Computed values

Formula, Symmetry, System, Method, B_0 [GPa]
chromium gallium nitride Cr3GaN, "Cmcm, orthorhombic", in the unit cell of Ti3GaN, MACE-MPA-0 (machine-learned potential), 54
La-In-Ga compound La3In2Ga, "P-3m1, trigonal", -, hybrid DFT (HSE06), 53
Mo-Cr-Ir compound MoCrIr6, "P4/mmm, tetragonal", -, MACE-MPA-0 (machine-learned potential), 344
Co7Ge3Si, "P-6m2, hexagonal", -, SevenNet-l3i5 (machine-learned potential), 168